We ran rev-vdW-DF2 on Ta(CH3O)4N* + CH3OH* formation from Ta(CH3OH)(CH3O)4N* on the (10-11) plane of ε-TaN with a terminating N layer (remark: the barrier may be far too high, as the path may not begin at the reactant's lowest pose) and found that its tantalum-oxygen distance in the activated complex (bond being broken) is 2.78 Å, its magnitude of the TS imaginary frequency with the slab atoms held fixed is 51 cm^-1, its net charge on the adsorbate at the saddle point (Bader partitioning) is -1.22 e and its ΔZPE‡ (forward) is -0.06 eV.